DFT results

Calculations on the gas-phase reaction AsH3 + NH3 → AsH2(NH2) + H2 with PBE0-D3(BJ) (remark: not checked against measurements) yield a molar enthalpy of reaction, Δ_rH_m, at 298 K of 58.1 kJ/mol and a ΔrS(298 K, 1 bar) of -12 J/(mol K).
Calculations on the homogeneous gas-phase protolytic reaction between Si(CH₃)₄ and HCOOH producing Si(CH₃)₃(OCHO) and CH₄ with CCSD(T)//ωB97X-D3(BJ) yield a H(products) − H(reactants) at 298 K of -109.8 kJ/mol.
Calculations on the gas-phase reaction PdCp(allyl) + H2O → Pd(allyl)(OH) + CpH with PBE0-D3(BJ) (remark: not checked against measurements) yield a molar enthalpy of reaction, Δ_rH_m, at 298 K of 133.0 kJ/mol and a ΔrS(298 K, 1 bar) of 32 J/(mol K).
With PBE0-D3(BJ)//ωB97X-D3(BJ), we obtain for the gas-phase reaction Hf(N(CH3)2)3Cp + SiH(NH2)3 → HfH(N(CH3)2)2Cp + Si(NH2)3(N(CH3)2) (second reactant: a molecular model of a hydride on nitride; surface modeled: silicon nitride) (remark: not checked against measurements) a H(products) − H(reactants) at 298 K of 16.3 kJ/mol.
Calculations on the gas-phase formation of WH(O)F₃ and AlH₂F from WOF₄ and AlH₃ via ligand exchange with PW6B95-D3(BJ)//ωB97X-D3(BJ) (remark: not checked against measurements) yield a H(products) − H(reactants) at 298 K of -54.9 kJ/mol.
Calculations on the abstraction BCl₃(g) + SiH₃(g) → BCl₂(g) + SiH₃Cl(g) with r²SCAN-D4//ωB97X-D3(BJ) yield a H(products) − H(reactants) at 298 K of 38.4 kJ/mol.
With r²SCAN-D4//PBE0-D3(BJ), we obtain for the gas-phase reaction WH6 + H2O → WH5(OH) + H2 (remark: not checked against measurements) a molar enthalpy of reaction, Δ_rH_m, at 298 K of -152.7 kJ/mol.
Calculations on the insertion reaction Al(CH₃)₂Cl + SiF₂ → Al(SiF₂CH₃)(CH₃)Cl in the gas phase with ωB97M-V//ωB97X-D3(BJ) yield a H(products) − H(reactants) at 298 K of -112.5 kJ/mol, a ΔG_rxn (100 °C, 1 bar) of -53.3 kJ/mol, a ΔG_rxn (200 °C, 1 bar) of -37.0 kJ/mol, a ΔG_rxn (300 °C, 1 bar) of -20.7 kJ/mol and a ΔG_rxn (400 °C, 1 bar) of -4.6 kJ/mol.